Simulation summary

According to rev-vdW-DF2, 1,3-cyclohexadiene on Ir(111) at a precoverage of 2.9×10¹⁴ PF₃ cm⁻² (1.03 nm² cell, chd: 1,3-cyclohexadiene) has a minimum adsorbate–surface C–Ir distance of 2.15 Å and a longest intra-adsorbate C-C bond length of 1.53 Å.